Calculated properties

Task: estimate the r2SCAN+rVV10 result for hexagonal Sc2BiSe (space group No. 194).
Answer: shear modulus 48 GPa and Young's modulus 118 GPa

Task: estimate the perturbation theory (r2SCAN) result for hexagonal Ga3AlSe4 (space group No. 186).
Answer: electronic permittivity, as AMSET was given it 6.6